First-principles data

Y2TeS (R3m) / MACE-MPA-0 (machine-learned potential) / elastic constant C44 58.72 GPa / Poisson's ratio (Hill average) 0.242 / longitudinal speed of sound in a polycrystal 5.010 km/s / transverse speed of sound in a polycrystal 2.922 km/s / elastic Debye temperature 328.8 K
Sr2ZnPAs, (100)-oriented film, about 14 Å thick, orientation given in the ordered crystal's axes, with bismuth in place of the outermost phosphorus / EV93 / density of states within about 0.2 eV of the Fermi level 0.317 states/eV per atom
K2CuP (Cmcm), neutral potassium-site vacancy, 32-atom simulation cell / PBEsol (remark: doubtful: the moment doesn't fit the electron count, so bands are partly filled on this k-mesh) / calculated widest gap near the Fermi level 1.072 eV / calculated gap between filled and empty levels 0.000 eV
ordered Sc2Ga0.5Al0.5N (P-6m2) / PBEsol / elastic constant C33 227.5 GPa / elastic constant C44 75.68 GPa / Poisson's ratio (Hill average) 0.216 / longitudinal speed of sound in a polycrystal 7.373 km/s / transverse speed of sound in a polycrystal 4.436 km/s / elastic Debye temperature 584.4 K
ZrTiCu (P4/nmm) / HSE06 / elastic constant C33 219.3 GPa / elastic constant C44 49.94 GPa / Poisson's ratio (Hill average) 0.317 / longitudinal speed of sound in a polycrystal 5.314 km/s / transverse speed of sound in a polycrystal 2.750 km/s / elastic Debye temperature 353.3 K
CrPd6Sn (P4/mmm), neutral Cr-on-Sn antisite, 32-atom cell, from the pure elements / r2SCAN / defect formation energy 1.4 eV
Sc6CuSe2 (P-62m) / PBEsol / calculated band gap 0.0 eV
In12GaSn3 (P4/mmm), neutral Sn vacancy (site 2 of 2), 32-atom cell / r2SCAN / mean outward shift of the defect site's first shell of neighbours -0.123 Å / largest shift of a host atom 0.414 Å